First-principles data

2H delafossite AlAgO2 by PBEsol → modulus of elasticity in shear 65 GPa, Young modulus 172 GPa